Ba2SnPbO6 (C2/m), -1% uniaxial strain along [100]; HSE06; volume 15 Å³/atom